First-principles data

Within DFT-r2SCAN, YPtP (space group P63/mmc) is found to have a net spin moment of 0.00 μB/atom.
Within r2SCAN+rVV10, Be2Tl3Br11 (space group No. 155) is found to have a net spin moment of 0.00 μB/atom.
Al4Nb4Si2C9 (space group No. 164) was studied in DFT-r2SCAN, where its net spin moment equals 0.00 μB/atom.
Cs2Mg3Sn3O10 (space group C2/m) was studied in DFT-r2SCAN, where its net spin moment equals 0.00 μB/atom.
Within DFT-r2SCAN, Fe4CaLiAs4 (space group No. 123) is found to have a net spin moment of 0.00 μB/atom.
Sr2BiI2 (space group R-3m) was studied in r2SCAN+D3, where its net spin moment equals 0.06 μB/atom.
Within DFT-PBE, NbNdN2 (space group No. 227) (remark: 4f moments left out) is found to have a net spin moment of 0.00 μB/atom.
CuLuO2 (space group No. 194) was studied in DFT-r2SCAN, where its net spin moment equals 0.00 μB/atom.